Computed values

- Nb substituting for one Si atom at a depth of 0.6 Å in Si-terminated C54 TiSi$_{2}$(111), indexed with a < b < c: BEEF-vdW on rescaled rev-vdW-DF2 geometries (remark: the same calculation in rev-vdW-DF2 missed its lab check on pure metals; the clean surface is partly reconstructed) Nb_Si defect formation energy with chemical potentials from solid Nb and solid Si 1.88 eV, E$_{seg}$ (vs. equivalent site 4.4 Å deep, negative when this site is preferred) 0.41 eV
- α-quartz SiO2 (space group P3221), C on Si's site next to Ge on Si's site, charge -1, spin 1/2, about C1 symmetry, nucleus: O with 1 Si at 1.60 Å and 1 Ge at 1.90 Å, 1.9 Å from the atom with the most spin: r²SCAN on HSE06 geometries (remark: this charge is never the stable one) spin density integrated over the atom's Voronoi cell 0.182 electrons
- zircon-type HfSiO$_{4}$, Al-on-Si substitution (AlSi), charge -1, atom: O with 1 Al at 1.72 Å and 2 Hf at 2.03 to 2.18 Å, 1.7 Å from the defect: PBEsol ΔSCF on r²SCAN geometries (remark: such values missed their lab check) O 1s core-level shift (CLS) referenced to the ideal bulk crystal -1.18 eV
- amorphous In-Ga oxide (In:Ga = 2:1), O atom (neighbours Ga at 1.84 Å (which has 3 O), Ga at 1.85 Å (4 O), In at 2.23 Å (5 O); 2.95 Å from the defect) at an O vacancy (charge +1; the missing O was bonded to 1 In and 2 Ga; nearest metals Ga at 1.8 Å, Ga at 2.1 Å, In at 2.3 Å, In at 3.1 Å and In at 3.5 Å): HSE06 on r²SCAN geometries (remark: a learned potential made the glass; it may ionize in a larger cell; this form is never the stable one in HSE06) s-like net spin within the atom's PAW radius 0.006 electrons, p-orbital spin population in the atom's PAW sphere 0.042 electrons
- the aqueous cleavage of the Si-O bond of Si(OH)F2-OSiH3 (a cluster model of SiO2) by water (helped by H3PO4), 3 further explicit waters, etchant at 1 mol/L, associative path: PBE0-D3(BJ)/SMD//B3LYP-D4 (remark: this method missed its lab check) Gibbs energy change ΔG for forming the prereaction complex from the separated reactants at 25 °C 9.2 kJ/mol, relative Gibbs energy of TS1 (Si-O formation, 25 °C, separated reactants taken as zero) 40.2 kJ/mol, Gibbs free energy of the first intermediate (adduct) relative to the separated reactants at 25 °C 32.8 kJ/mol, Gibbs energy ΔG of transition state 2 (transfer of hydrogen) relative to the infinitely separated reactants at 25 °C 38.2 kJ/mol, G(INT2, adduct) − G(separated reactants) at 25 °C 34.4 kJ/mol, relative Gibbs energy of intermediate 3 (adduct, 25 °C, separated reactants = 0) 38.3 kJ/mol
- amorphous 5:1:3 indium-gallium-zinc oxide, O atom (bonded to 3 In and 1 Zn; to 2 In and 1 Zn without the defect; 3.92 Å from the defect) at interstitial H (charge -1; as a hydroxyl; nearest metals Zn at 2.4 Å, In at 2.6 Å, In at 2.7 Å, In at 2.7 Å and In at 2.8 Å): HSE06 on r²SCAN geometries (remark: such values missed their lab check; a learned potential made the glass; it may ionize in a larger cell; metals trap two of the electrons, and in HSE06 such forms are almost never as stable as charge +1; the sign means little, as η is near 1) ¹⁷O NMR quadrupolar coupling parameter C_Q 1.96 MHz
- gas-phase reaction Ti(NMe2)3(NEt2) → Ti(NHEt)(NMe2)3 + C2H4: ωB97M-V//PBE0-D3(BJ) (remark: not checked against measurements) single-step enthalpy barrier at 298 K 267.9 kJ/mol, Δ‡G (one step, 298 K, 1 bar) 273 kJ/mol, Δ‡G (one step, 500 K, 1 bar) 275 kJ/mol, Δ‡G (one step, 700 K, 1 bar) 276 kJ/mol
- Ti-doped monoclinic ZrO$_{2}$ (P21/c) with 6.25% of cation sites substituted, polar-phase (001) in-plane lattice, ε$_{∥}$ = +1%, this phase in its lowest-energy epitaxial orientation, single quasirandom Zr$_{30}$Ti$_{2}$O$_{64}$ supercell: r²SCAN+rVV10 average Bader charge per Ti atom 2.34 e, average Bader charge per Zr atom 2.68 e, average Bader charge per O atom -1.33 e
- vacant O site in amorphous In–Ga–Zn oxide (In:Ga:Zn = 2:1:3), simulation cell of 162 atoms, sample ID 6, Fermi level at the conduction band bottom, energies vs. ½O$_{2}$: hybrid DFT (HSE06) (remark: a learned potential made the glass; not checked against measurements) combined formation (lowest) and long-range migration energy, E$_{f}$ + E$_{b}$, in the +2 charge state 2.95 eV
- gas-phase reaction GaMe2Cl → GaMe2 + Cl: a collision-limit estimate on ωB97M-V//PBE0-D3(BJ) (remark: not checked against measurements) upper limit of log10 k∞ (k∞ in s⁻¹) at 200 °C -33.8, upper limit of log10 k∞ (k∞ in s⁻¹) at 300 °C -25.0, upper limit of log10 k∞ (k∞ in s⁻¹) at 400 °C -18.8
- SiO2 on Si(110), O atom (bonded to 1 H at 0.97 Å and 2 Si at 1.74 to 1.87 Å; bonded to the added H; 1.0 Å into the amorphous SiO2 from the interface) at interstitial H (charge +1; 1.2 Å into the amorphous SiO2 from the interface) in a stack: PBEsol ΔSCF on HSE06 geometries (remark: atoms' shifts narrowly missed their lab check; one small model of the interface) O 1s core-level shift with respect to the mean binding energy in the interior of a-SiO$_{2}$ without the defect 2.09 eV, initial-state O 1s CLS vs. the mean line of the defect-free a-SiO$_{2}$ interior 2.94 eV, final-state shift ΔE$_{FS}$(O 1s) vs. the mean line inside a-SiO$_{2}$ without the defect -0.85 eV
- low-density a-InGaZnO$_{4}$ (ρ = 5.24 g/cm³), O atom (bonded to 2 In and 2 Zn at 1.98 to 2.24 Å), quenched sample no. 7, free of defects: HSE06 on r²SCAN geometries (remark: such values missed their lab check; a learned potential made the glass) ¹⁷O NMR quadrupolar coupling parameter C_Q 1.95 MHz